crystal & symmetry & system & theory & E_vac − E_F [eV] \\
\hline
(103) ErCoB surface & Pnma, no. 62 & no spin & DFT (r2SCAN) & 3.56 \\